Computed values

molybdenum mononitride (#62), Ni diffusing interstitially, lattice constants b < c < a by PBEsol on r2SCAN geometries (remark: not checked against measurements; the perfect host can distort, which makes this less sure) -> migration barrier (along [010]) 2.65 eV, migration barrier (in all three dimensions) 2.97 eV, solution energy at the highest saddle (against bulk Ni) 6.99 eV
amorphous InGaZnO4 of low density (4.75 g/cm³), Zn atom (neighbours O at 1.92, 1.97, 2.00 and 2.00 Å; nearest metal Zn at 3.17 Å; 3.14 Å from the defect) at an O vacancy holding one H (charge 0; as H on metal; the missing O was bonded to 2 In and 1 Ga; nearest metals Ga at 1.8 Å, In at 2.0 Å, In at 3.0 Å, Zn at 3.1 Å and In at 3.8 Å) by LAK on r2SCAN geometries (remark: not checked against measurements; a learned potential made the glass; the isotropic part lacks core polarization; this form is never the stable one in HSE06) -> isotropic ⁶⁷Zn hyperfine coupling 5.9 MHz, principal ⁶⁷Zn hyperfine value (smallest in size) 4.6 MHz, principal ⁶⁷Zn hyperfine value (middle in size) 5.5 MHz, principal ⁶⁷Zn hyperfine value (largest in size) 7.7 MHz
Ga vacancy near the interface of Al2O3 on GaN(0001), 6.1 Å into the GaN from interface 1 (Ga-face (0001) GaN against Al$_2$O$_3$), site bonded to 4 N by HSE (remark: one site in one model; this method missed its lab check) -> isotropic N-14 hyperfine coupling of the atom with the most spin (charge state 0) 12.9 MHz
unsupported 5-cation-layer ZrO$_2$ (101) slab cleaved from the monoclinic P21/c phase, pristine surface by HSE06 on r2SCAN+rVV10 geometries (remark: not checked against measurements) -> surface energy (mean of both faces) 1.56 J/m2, energy relative to the bulk monoclinic (P21/c) phase 807.4 meV per cation, magnitude of the difference between its faces' vacuum levels 0.00 eV
Cl at the coincidence interface of Rh(111) with β-Si3N4(0001), one solute atom per 1.56 nm², matched at 25:3 surface cells, rotated by 30°, Si3N4 strained by 2% and 2% by r²SCAN (remark: this method missed its lab check; an idealized interface, with no sites tried inside the Si3N4; the host has moments that may be an artifact; may not be fully relaxed) -> Rice-Wang change in the work of separation per solute atom (negative if embrittling) (solute on the Rh fracture surface) -2.67 eV, change in the work of separation per area (solute on the Rh fracture surface) -0.27 J/m²
α-cristobalite SiO$_2$(101) with a single-silanol density of 4.9 nm⁻², after 2.5 nm⁻² of OH were swapped for Cl, reaction OH(surface) + 1/2 Cl2(g) → Cl(surface) + 1/2 O2(g) + 1/2 H2(g), cell area 1.63 nm² by HSE06//r2SCAN+rVV10 (remark: not checked against measurements) -> mean reaction energy (from zero up to this coverage) 1.82 eV
diamond cubic Si (Fd-3m), Rh on Si's site, in its lowest form at each charge by HSE (remark: the spin is unsure) -> transition level above valence band (0/-1) 0.89 eV, pressure coefficient of the transition level's height above the valence band (0/-1) -11 meV/GPa, pressure coefficient of the transition level's depth below the conduction band (0/-1) -6 meV/GPa; vs measured: Si (Fd-3m): defect level below the conduction band = 0.33 eV (for Rh, acceptor, substitutional, hydrogenated sample)
ordered Hf$_{0.5}$Zr$_{0.5}$O$_2$ (#7), Pt incorporated on the Hf sublattice, overall spin moment 0 μB when the defect charge is -2, 1 μB when it is -3, metastable arrangement when it is -2 by HSE (remark: it has rearranged away from the named sites; one charge is never the lowest (negative U); the host also self-traps holes; such barriers missed their lab check, and real ones can be far lower) -> classical capture barrier from the configuration-coordinate curves (hole capture at charge -3) 1.68 eV, Marcus capture barrier (hole capture at charge -3) 0.84 eV
SH on Te's site in free-standing monolayer 2H-MoTe2 by rev-vdW-DF2 (remark: such values missed their lab check) -> transition level above valence band (-1/-2) 1.83 eV, transition level below conduction band (-1/-2) -0.72 eV, transition level relative to the vacuum level (-1/-2) -3.25 eV
reaction Mo(CH2CHCH2)(Cp)* → Mo(Cp)* + CH2CHCH2* on Mo(321) by rev-vdW-DF2 -> Mo-C distance in the transition state (breaking bond) 3.23 Å, magnitude of the transition state's imaginary frequency (rigid slab) 71 cm-1, net Bader charge on the adsorbate in the transition state -1.55 e, zero-point correction to the forward barrier -0.04 eV
post-reaction complex of the ligand exchange MoF5 + AlCl3 → MoClF4 + AlCl2F in the gas phase, S = 1/2 by ωB97X-D3(BJ) (ωB97X-V for some structures) -> entropy at 298 K and 1 bar relative to the separated reactants -184.3 J/(mol K)
hafnium silicate (#141), P incorporated on the Si sublattice paired with the Hf vacancy, charge -1, C1 symmetry, local vibrational mode: the highest of 2 found about its light atoms, mainly a stretch of O-P by PBEsol at r2SCAN's lattice (remark: its lab check passed, but had no case like this; further local modes may be missing; may lie within the host's longitudinal optical band) -> harmonic wavenumber 1155 cm-1
alpha-silicon nitride (#159), Ta incorporated on the Si sublattice, substitutional on Wyckoff letter c (multiplicity 6), nitrogen coordination number 4, mean neighbour distance 1.74 Å by DD-RSH-CAM (remark: a charge may not be stable; the carriers may be the host's own; this method missed its lab check) -> lowest stable charge -5 e
TiO$_2$ in the rutile structure with O partially replaced by N and F (1 and 1, respectively, in 8 formula units), most stable ordering identified (Cm), optimized at zero stress by r2SCAN+rVV10 (remark: not checked against measurements) -> share of O in the valence band edge 0.69, share of N in the valence band edge 0.22, share of Ti in the valence band edge 0.09, share of Ti in the conduction band edge 0.95
amorphous Al2O3 with 7.2 OH per nm², reaction HCOOH → O2CH* + H* (by O-H scission), 1.11 nm² cell, gas at 10 Pa by transition-state theory on rev-vdW-DF2//r2SCAN+rVV10 (remark: this method missed its lab check on sticking probabilities; includes a surface proton's move; one patch of a glass that a learned potential made; the product can fall back, so it assumes a further step that takes 1 s; the slab has a lower form; with estimated vibrations) -> log10 of the net rate per site in s⁻¹, ignoring competing reactions (150 °C) 1.1, log10 of the net rate per site in s⁻¹, ignoring competing reactions (250 °C) -1.5, log10 of the net rate per site in s⁻¹, ignoring competing reactions (350 °C) -3.4, log10 of the net rate per site in s⁻¹, ignoring competing reactions (450 °C) -4.8
electron-attachment-induced cleavage of vapor-phase PI$_2$ into neutral PI and the atomic iodine anion by CCSD(T)//ωB97X-D3(BJ) (remark: not checked against measurements) -> thermochemical threshold energy at 0 K -1.03 eV
unsupported w-ZnO(10$\bar{1}$0) film (P6_3mc, 6 cation layers), 2×1 cell, with 2 × (O replaced by 2 F) on each face per 34 Å² cell by r2SCAN+rVV10 (remark: not checked against measurements) -> mean bond length of O bound to 4 cations (at the surface) 2.00 Å, mean Bader charge of O bound to 4 cations (at the surface) -1.25 e
gaseous GeHF3, name: trifluorogermane by binary-encounter-Bethe (BEB) theory on Hartree-Fock orbitals with an ωB97M-V threshold -> peak total electron-impact ionization cross section 5.51 Å²
Cl_O in amorphous In-Ga-Zn-O (In:Ga:Zn = 1:1:2), on a fourfold-coordinated O site with Zn (1.97, 2.07 Å) and In (2.13, 2.29 Å) neighbors in the defect-free host by HSE (remark: a learned potential made the glass; not checked against measurements; one site in one model; includes a lasting rearrangement of the glass) -> transition level below conduction band (+1/-1) -1.27 eV
polar o-phase ZrO$_2$ (Pca2_1) doped with Al on 6.25% of cation sites, with 1.56% of the O sites vacant for charge compensation and a further 3.12% vacant uncompensated, stress-free, one Zr$_{30}$Al$_2$O$_{61}$ SQS, monodomain, 1 = long axis, 3 = polarization direction with fluorite as the nonpolar reference by r2SCAN+rVV10 (remark: not checked against measurements) -> piezoelectric constant e33 -1.17 C/m², piezoelectric constant e31 -0.59 C/m², piezoelectric constant e32 -1.24 C/m², piezoelectric constant e15 -0.06 C/m², piezoelectric constant e24 1.05 C/m²
F_O in amorphous In-Ga-Zn-O (In:Ga:Zn = 3:1:1), O site with original O–In bond lengths of 2.10, 2.18, 2.23 and 2.40 Å, E$_F$ at the CBM, referenced to ½F$_2$ and ½O$_2$ by HSE06 (relaxed in HSE06) (remark: a learned potential made the glass; not checked against measurements; one site in one model) -> formation energy (charge +1) -0.88 eV, formation energy (charge -1) 1.53 eV
the gas-phase ligand exchange Ir(acac)(CO)2 + BCl3 → IrCl(CO)2 + BCl2OC(CH3)(CHC(CH3)(O)), acac: acetylacetonate by PW6B95-D3(BJ)//ωB97X-D3(BJ) (remark: not checked against measurements) -> reaction enthalpy at 298 K -10.9 kJ/mol
unmodified silver (111), ordered monolayer of the thiol C8H18S (R-SH → RS* + ½ H2, R = octyl), grafting density 5.56 molecules/nm², 2 per simulation cell by rev-vdW-DF2 (remark: not checked against measurements; without the metal adatoms that real thiolates bind) -> reaction energy per molecule (from the uncoated surface and the gas, negative if favourable) -1.27 eV, reaction energy per area (from the uncoated surface and the gas, negative if favourable) -7.0 eV/nm²
OH-terminated amorphous TiO$_2$ (4.1 OH nm⁻²), reaction [C6H5N]H* + Ru(EtCp)2 → [C6H5N]Ru(EtCp)* + EtCpH (Ru(EtCp)2 = bis(ethylcyclopentadienyl)ruthenium) at a full inhibitor layer of aniline (bound by aniline + OH* → C6H6N* + H2O; 2.7 per nm²), 1.46 nm² supercell, gas pressure 10 Pa by transition-state theory on HSE06-D3(BJ)//r2SCAN+rVV10 (remark: not checked against measurements; one patch of a glass that a learned potential made; the separated products may be too high; with estimated vibrations) -> Arrhenius activation energy of desorption of the gaseous product (250 °C) 0.75 eV, log10 of the rate constant of desorption of the gaseous product in s⁻¹ (250 °C) 11.0